Computed values

Sr2VMoO6 (space group Fm-3m) by LAK (remark: not the ground state; doubtful) → N(E) within ~0.2 eV of EF 0.364 states/eV per atom